{"formula": "trigonal CsPbYCl6 (cesium lead yttrium chloride)", "sg": "P312, trigonal", "xc": "r2SCAN + SOC", "spin-splitting energy ΔE (VB) [meV]": 20, "SOC-induced conduction-band spin splitting [meV]": 240}
{"formula": "monoclinic LiTlSnTe2 (lithium thallium tin telluride)", "sg": "C2/m, monoclinic", "xc": "r2SCAN + SOC", "spin-splitting energy ΔE (VB) [meV]": 0.00, "spin-splitting parameter α of the valence band [eV Å]": 0.00, "SOC-induced conduction-band spin splitting [meV]": 0.00, "spin-splitting coefficient α for conduction electrons [eV Å]": 0.00}
{"formula": "tetragonal C7H8N2", "sg": "I-4, tetragonal", "xc": "r2SCAN + SOC", "spin-splitting energy ΔE (VB) [meV]": 0.00, "SOC-induced conduction-band spin splitting [meV]": 0.00}
{"formula": "trigonal SrPtUO6 (strontium platinum uranium oxide)", "sg": "P-31c, trigonal", "xc": "r2SCAN + SOC", "spin-splitting energy ΔE (VB) [meV]": 0.00, "spin-splitting parameter α of the valence band [eV Å]": 0.00, "SOC-induced conduction-band spin splitting [meV]": 0.00, "spin-splitting coefficient α for conduction electrons [eV Å]": 0.00}
{"formula": "monoclinic MgBF5", "sg": "C2/c, monoclinic", "xc": "r2SCAN + SOC", "spin-splitting energy ΔE (VB) [meV]": 0.00, "spin-splitting parameter α of the valence band [eV Å]": 0.00, "SOC-induced conduction-band spin splitting [meV]": 0.00, "spin-splitting coefficient α for conduction electrons [eV Å]": 0.00}
{"formula": "cubic Fr2LiTlF6 (francium lithium thallium fluoride)", "sg": "Fm-3m, cubic", "xc": "r2SCAN + SOC", "spin-splitting energy ΔE (VB) [meV]": 0.00, "spin-splitting parameter α of the valence band [eV Å]": 0.00, "SOC-induced conduction-band spin splitting [meV]": 0.00, "spin-splitting coefficient α for conduction electrons [eV Å]": 0.00}
{"formula": "La2WO4(TeO3)2", "sg": "C2/c", "xc": "r2SCAN + SOC", "spin-splitting energy ΔE (VB) [meV]": 0.00, "spin-splitting parameter α of the valence band [eV Å]": 0.00, "SOC-induced conduction-band spin splitting [meV]": 0.00, "spin-splitting coefficient α for conduction electrons [eV Å]": 0.00}
{"formula": "monoclinic InBiTeS2", "sg": "P21/m, monoclinic", "xc": "r2SCAN + SOC", "spin-splitting energy ΔE (VB) [meV]": 0.00, "spin-splitting parameter α of the valence band [eV Å]": 0.00, "SOC-induced conduction-band spin splitting [meV]": 0.00, "spin-splitting coefficient α for conduction electrons [eV Å]": 0.00}
{"formula": "trigonal RuRbAsO6", "sg": "P312, trigonal", "xc": "r2SCAN + SOC", "spin-splitting energy ΔE (VB) [meV]": 11, "SOC-induced conduction-band spin splitting [meV]": 150}
{"formula": "triclinic Na2MoF8 (sodium molybdenum fluoride)", "sg": "P1, triclinic", "xc": "r2SCAN + SOC", "spin-splitting energy ΔE (VB) [meV]": 0.00, "SOC-induced conduction-band spin splitting [meV]": 0.00}
{"formula": "monoclinic PbAc2Br8 (lead actinium bromide)", "sg": "C2/m, monoclinic", "xc": "r2SCAN + SOC", "spin-splitting energy ΔE (VB) [meV]": 0.00, "spin-splitting parameter α of the valence band [eV Å]": 0.00, "SOC-induced conduction-band spin splitting [meV]": 0.00, "spin-splitting coefficient α for conduction electrons [eV Å]": 0.00}
{"formula": "orthorhombic Li2PdO2 (lithium palladium oxide)", "sg": "Immm, orthorhombic", "xc": "r2SCAN + SOC", "spin-splitting energy ΔE (VB) [meV]": 0.00, "spin-splitting parameter α of the valence band [eV Å]": 0.00, "SOC-induced conduction-band spin splitting [meV]": 0.00, "spin-splitting coefficient α for conduction electrons [eV Å]": 0.00}
{"formula": "monoclinic SrBiSe3 (strontium bismuth selenide)", "sg": "C2/m, monoclinic", "xc": "r2SCAN + SOC", "spin-splitting energy ΔE (VB) [meV]": 0.00, "spin-splitting parameter α of the valence band [eV Å]": 0.00, "SOC-induced conduction-band spin splitting [meV]": 0.00, "spin-splitting coefficient α for conduction electrons [eV Å]": 0.00}
{"formula": "triclinic SrGe2O5", "sg": "P-1, triclinic", "xc": "r2SCAN + SOC", "spin-splitting energy ΔE (VB) [meV]": 0.00, "spin-splitting parameter α of the valence band [eV Å]": 0.00, "SOC-induced conduction-band spin splitting [meV]": 0.00, "spin-splitting coefficient α for conduction electrons [eV Å]": 0.00}
{"formula": "orthorhombic CsCdScF6 (cesium cadmium scandium fluoride)", "sg": "Imma, orthorhombic", "xc": "r2SCAN + SOC", "spin-splitting energy ΔE (VB) [meV]": 0.00, "spin-splitting parameter α of the valence band [eV Å]": 0.00, "SOC-induced conduction-band spin splitting [meV]": 0.00, "spin-splitting coefficient α for conduction electrons [eV Å]": 0.00}
{"formula": "RbCu2Br3", "sg": "Cmcm", "xc": "r2SCAN + SOC", "spin-splitting energy ΔE (VB) [meV]": 0.00, "spin-splitting parameter α of the valence band [eV Å]": 0.00, "SOC-induced conduction-band spin splitting [meV]": 0.00, "spin-splitting coefficient α for conduction electrons [eV Å]": 0.00}